Calculations on CuPS [Pnma, no. 62] with r²SCAN yield a net spin moment of 0.00 Bohr magnetons per atom.